Simulation summary

P₄O₄Te₂ in I4̄, tetragonal was studied in r2SCAN+rVV10, where its heat of formation equals -0.9 eV atom⁻¹.
The (112̄) face of Rb₈Ag₂WS₈ in C2, monoclinic was studied in r²SCAN (remark: perhaps lowered by a distortion), where its surface formation energy equals 0.2 J/m².